Simulation summary

* Bi2O3 in P31c, -1.2% equibiaxial strain in (0001): MACE-MPA-0 (machine-learned potential) energy relative to the unstrained cell 1.357 meV/atom, mean in-plane stress, positive in tension -1.076 GPa
* FePt6Cu in P4/mmm: r2SCAN formation energy -0.2 eV per atom